Calculations on SrPbNb2O8 in C2/m, No. 12 with PBEsol (remark: doubtful) yield a hole eff. mass (directional harmonic avg.) of 1.846 m₀.